Within r2SCAN-D4/SMD//B3LYP-D4, the aqueous cleavage of the Si-Ge bond of Si(OH)2-Ge on an edge of a ten-atom cage cut from silicon and capped with H, as on a (100) face, with Si elsewhere (a cluster model of SiGe) by F⁻ (3 further explicit waters, etchant at 1 mol/L, associative path) (remark: this method missed its lab check; ωB97M-V's barriers for Ge and SiGe are far above those from measured etch rates) is found to have an activation free energy at 25 °C (largest rise from the reactants or any earlier minimum) of 29.1 kJ/mol and a log10 of the pseudo-first-order Eyring rate constant per bond in s⁻¹ at 25 °C and 1 mol/L etchant of 7.7.
Within r2SCAN-D4/SMD//B3LYP-D4, the aqueous cleavage of the Si-Si bond of SiH-Si at a corner of a ten-atom cage cut from silicon and capped with H, as on a (111) face (a cluster model of silicon) by HF2⁻ with NH4⁺ (3 further explicit waters, etchant at 1 mol/L, its parts already together, associative path) (remark: this method missed its lab check; rough, as its top isn't a saddle) is found to have an activation free energy at 25 °C (largest rise from the reactants or any earlier minimum) of 122.1 kJ/mol and a log₁₀(k_TST/s⁻¹) per bond (25 °C, [preassociated etchant] = 1 M) of -8.6.